Calculated properties

| compound | space group | theory | min. optical phonon freq. at Γ (imag. as negative) [cm-1] |
|---|---|---|---|
| trigonal C2 Nb1 Ta1 | No. 164 | MACE-MPA-0 (machine-learned potential) | 79.70 |